{"compound": "CsCuHg2Se3", "space_group": "Ama2, #40", "method": "r²SCAN+rVV10", "magnetic moment per atom [μ_B/atom]": 0.00}
{"compound": "Sr2FeMoO6", "space_group": "Fm-3m", "method": "PBE", "magnetic moment per atom [μ_B/atom]": 0.40, "experimental value": "Sr2FeMoO6 (perovskite, Fe/Mo ordered): saturation moment per atom 0.4 μB (approximate, low temperature, extrapolated to full Fe/Mo order, neutron powder diffraction)"}
{"compound": "Ba3Pb3V4O16", "space_group": "R-3m", "method": "r2SCAN", "magnetic moment per atom [μ_B/atom]": 0.00}
{"compound": "L12 Fe3Ni", "space_group": "Pm-3m", "method": "r2SCAN", "magnetic moment per atom [μ_B/atom]": 2.29}
{"compound": "Na3As-type Li3P", "method": "LAK", "magnetic moment per atom [μ_B/atom]": 0.00}
{"compound": "Cu2S", "space_group": "C2/c, #15", "method": "r2SCAN", "magnetic moment per atom [μ_B/atom]": 0.00}
{"compound": "Li4V3O8", "space_group": "R-3m", "method": "r²SCAN+U", "magnetic moment per atom [μ_B/atom]": 0.00}
{"compound": "NaReO4", "space_group": "I41/a", "method": "optB86b-vdW", "magnetic moment per atom [μ_B/atom]": 0.00}